Computed values

With DFT (LDA), we obtain for a (100)-oriented molybdenum diarsenide surface (C2/m, monoclinic) (11.8 Å film) a computed bandgap energy of 0.00 eV. Experiment gives bulk MoAs2 (C2/m) a band gap of 0 eV (a metal, no gap).
Calculations on AuCdSn$_{2}$ (P-3m1, trigonal) with WC yield a computed bandgap energy of 0.00 eV.
Calculations on a sheet of Hf2ZrSe6 (C2/m) (2 layers) with rev-vdW-DF2 yield a computed bandgap energy of 0.37 eV.
With DFT-r2SCAN, we obtain for Se$_{3}$TeW$_{2}$ (Pmc2$_{1}$, orthorhombic) a computed bandgap energy of 0.93 eV.